Simulation summary

With r²SCAN+SOC, we obtain for Pd$_{3}$Au$_{12}$In (P4/mmm) a near-Fermi-level density of states (DOS, window half-width ≈ 0.4 eV) of 0.303 states/eV per atom. Calculations on a neutral Co vacancy in BaCoF6 (R-3m) (32-atom cell) with GGA-PBEsol yield a near-Fermi-level density of states (DOS, window half-width ≈ 0.4 eV) of 0.693 states/eV per atom, a spin polarization near the Fermi level of -93.33 %, a M$_{tot}$ per cell of 7 μ_B and a maximum site-projected spin moment of 1.104 μ_B. Calculations on a neutral Sc vacancy (site 3 of 3) in YSc3Cu4 (P4/mmm) (32-atom cell) with BEEF-vdW yield a near-Fermi-level density of states (DOS, window half-width ≈ 0.4 eV) of 0.865 states/eV per atom. With r²SCAN, we obtain for Sb on the Ru site in Sr$_{3}$Ru$_{2}$O$_{7}$ (Ccce) (site fraction 1/8) a near-Fermi-level density of states (DOS, window half-width ≈ 0.4 eV) of 0.207 states/eV per atom, a spin polarization near the Fermi level of -91.59 %, a M$_{tot}$ per cell of 13 μ_B and a maximum site-projected spin moment of 1.281 μ_B. Calculations on Ga on the Si site in Pt$_{3}$Pd$_{3}$Ge$_{2}$Si (P$\bar{6}$) (25% Ga doping) with LDA yield a near-Fermi-level density of states (DOS, window half-width ≈ 0.4 eV) of 0.264 states/eV per atom. With GGA-PBEsol, we obtain for Ca$_{6}$VO$_{8}$ (I4/mmm) (remark: doubtful: the average over energy may be far from the value at the Fermi level itself, and can even change the other way) a near-Fermi-level density of states (DOS, window half-width ≈ 0.4 eV) of 0.270 states/eV per atom. With HSE, we obtain for ordered Mo$_{0.375}$W$_{0.625}$N (C2/m) a near-Fermi-level density of states (DOS, window half-width ≈ 0.4 eV) of 0.267 states/eV per atom. Calculations on Ga substituting for As in HfRhAs (Pnma) (1 in 8) with LDA yield a near-Fermi-level density of states (DOS, window half-width ≈ 0.4 eV) of 0.431 states/eV per atom.